compound, space group, case, theory, remark, result
VNiSi, F-43m, -, DFT-r2SCAN, -, average DOS within approximately ±0.2 eV of the Fermi level 1.113 states/eV per atom; avg. Fermi velocity vF 1.507 10⁵ m/s; spin polarisation near the Fermi level 95.99 %; largest atomic spin magnetic moment 0.956 μ_B
ordered Hf0.2Zr0.4Ti0.4N, "R-3m, #166", -, RPBE, -, average DOS within approximately ±0.2 eV of the Fermi level 0.352 states/eV per atom
NaAgHgO2, I4mm, at 5 GPa, DFT-PBEsol, -, average DOS within approximately ±0.2 eV of the Fermi level 0.123 states/eV per atom
BeNi intermetallic, "Pm-3m, #221", -1.6% isotropic strain within the (001) plane, LAK, -, average DOS within approximately ±0.2 eV of the Fermi level 0.369 states/eV per atom; avg. Fermi velocity vF 5.260 10⁵ m/s; average of the two in-plane principal stresses (tension taken as positive) -2.855 GPa
PdCuNiSn, F-43m, on the lattice of AgCuNiSn, DFT-PBE, -, average DOS within approximately ±0.2 eV of the Fermi level 0.594 states/eV per atom; avg. Fermi velocity vF 6.065 10⁵ m/s; largest atomic spin magnetic moment 0.000 μ_B
MnGe4Se2Te3, "I4mm, #107", -, DFT-PBE, doubtful, average DOS within approximately ±0.2 eV of the Fermi level 0.077 states/eV per atom; spin polarisation near the Fermi level 27.66 %
CuInBi intermetallic, "I4mm, #107", -, DFT (LDA), doubtful, average DOS within approximately ±0.2 eV of the Fermi level 0.407 states/eV per atom; avg. Fermi velocity vF 8.581 10⁵ m/s
CdRuPBi, "R3m, #160", -, DFT (LDA), -, average DOS within approximately ±0.2 eV of the Fermi level 0.573 states/eV per atom; avg. Fermi velocity vF 4.966 10⁵ m/s
Sn, Cmmm, -, LAK, -, average DOS within approximately ±0.2 eV of the Fermi level 0.494 states/eV per atom; avg. Fermi velocity vF 14.16 10⁵ m/s
HfZrTiN3, P3m1, -, RPBE, -, average DOS within approximately ±0.2 eV of the Fermi level 0.345 states/eV per atom
WMoGeSi3, Cm, -, AM05, -, average DOS within approximately ±0.2 eV of the Fermi level 0.099 states/eV per atom
B2 NbRu, Pm-3m, -, RPBE, -, average DOS within approximately ±0.2 eV of the Fermi level 1.530 states/eV per atom; avg. Fermi velocity vF 3.456 10⁵ m/s
TaVWN3, Amm2, +1.2% uniaxial strain along [001], DFT-PBEsol, -, "average DOS within approximately ±0.2 eV of the Fermi level 0.408 states/eV per atom; energy difference ΔE with respect to the unstrained lattice 2.496 meV atom⁻¹; σ (uniaxial, tension positive) 6.892 GPa"
VHf2NbC4 (vanadium hafnium niobium carbide), "Pmmm, #47", -1% isotropic strain within the (001) plane, DFT-PBEsol, -, average DOS within approximately ±0.2 eV of the Fermi level 0.377 states/eV per atom; energy difference ΔE with respect to the unstrained lattice 4.575 meV atom⁻¹; average of the two in-plane principal stresses (tension taken as positive) -6.263 GPa
Ni3Cu3Sn2 intermetallic, "Pmm2, #25", under +4.5% shear between [010] and [001], DFT (LDA), -, average DOS within approximately ±0.2 eV of the Fermi level 0.540 states/eV per atom
Ba2Hf2Bi3Br3, P-6m2, -, DFT-PBEsol, -, average DOS within approximately ±0.2 eV of the Fermi level 0.392 states/eV per atom
ZrW2NbC4, Pmm2, at 5 GPa, revPBE, -, average DOS within approximately ±0.2 eV of the Fermi level 0.588 states/eV per atom
InGaAsBi, "Pmm2, #25", lattice parameters set to InGaAsSb values, DFT-PBE, doubtful, average DOS within approximately ±0.2 eV of the Fermi level 0.068 states/eV per atom
Ta2NbN3, P-6, -, LAK, -, average DOS within approximately ±0.2 eV of the Fermi level 0.082 states/eV per atom
Ca2PbSn5 intermetallic, "Pmmm, #47", -, DFT-r2SCAN, -, average DOS within approximately ±0.2 eV of the Fermi level 0.341 states/eV per atom
BiRuO3 (bismuth ruthenium oxide), "R3m, #160", -, DFT-r2SCAN, -, average DOS within approximately ±0.2 eV of the Fermi level 0.319 states/eV per atom; spin polarisation near the Fermi level -98.72 %; largest atomic spin magnetic moment 0.610 μ_B
BaCaVO4 (barium calcium vanadium oxide), "I4mm, #107", -, DFT-PBEsol, -, average DOS within approximately ±0.2 eV of the Fermi level 0.366 states/eV per atom; spin polarisation near the Fermi level 84.36 %; largest atomic spin magnetic moment 0.840 μ_B
ordered Hf0.5Zr0.5NbSi2, "Pmmm, #47", pressure: 6 GPa, DFT-PBE, -, average DOS within approximately ±0.2 eV of the Fermi level 0.490 states/eV per atom
YInN2 (yttrium indium nitride), "P4/mmm, #123", -, DFT (LDA), doubtful, average DOS within approximately ±0.2 eV of the Fermi level 0.034 states/eV per atom
WReSe4 (tungsten rhenium selenide), "P-6m2, #187", -, rev-vdW-DF2, -, average DOS within approximately ±0.2 eV of the Fermi level 0.628 states/eV per atom
TiIrSi2, Pmc21, -, DFT (LDA), "doubtful: the average over energy may be far from the value at the Fermi level itself, and can even change the other way", average DOS within approximately ±0.2 eV of the Fermi level 0.604 states/eV per atom
InBiSb2, P-4m2, on the lattice of InAuSb2, DFT-PBE, -, average DOS within approximately ±0.2 eV of the Fermi level 0.285 states/eV per atom; avg. Fermi velocity vF 4.877 10⁵ m/s
TiTaNb2N4, P3m1, -3% biaxial strain in the (0001) plane, DFT (LDA), -, average DOS within approximately ±0.2 eV of the Fermi level 0.233 states/eV per atom
FePtPdNi, Cmmm, -, AM05, -, average DOS within approximately ±0.2 eV of the Fermi level 1.049 states/eV per atom; spin polarisation near the Fermi level -53.23 %; largest atomic spin magnetic moment 3.085 μ_B
ordered Zr0.5Ti0.5Si2, "Amm2, #38", -, LAK, -, average DOS within approximately ±0.2 eV of the Fermi level 0.205 states/eV per atom
Co2Pd intermetallic, "P4/mmm, #123", lattice parameters set to Co2Cu values, TPSS, -, average DOS within approximately ±0.2 eV of the Fermi level 1.291 states/eV per atom; avg. Fermi velocity vF 2.841 10⁵ m/s; spin polarisation near the Fermi level -78.55 %; largest atomic spin magnetic moment 1.859 μ_B
PbNbO3 (lead niobium oxide), "Pm-3m, #221", -, SCAN, -, average DOS within approximately ±0.2 eV of the Fermi level 0.394 states/eV per atom